Calculated properties

## oxygen vacancy with 2 incorporated hydrogen atoms near the interface of amorphous HfO2 on amorphous In2O3, 6.5 Å into the a-In2O3 from interface 1
r2SCAN results
remark: one site in one model; one charge is only metastable; the passivant doesn't stay bonded at the defect; a nearby site is lower; a lower state of another sort isn't counted; includes a wider rearrangement of the stack; an unsure charge correction; the same calculation in HSE06 missed its lab check
ε(+4/+2) − E_VBM, a-In2O3: 2.32 eV